Calculated properties

r2SCAN gives monoclinic FeMo3Ta6 (space group P21/m) a total DOS at the Fermi energy calculated with SOC of 0.63 per eV per atom.
r2SCAN+rVV10 gives trigonal IrNi3Se8 (space group P-3m1) a total DOS at the Fermi energy calculated with SOC of 0.35 per eV per atom.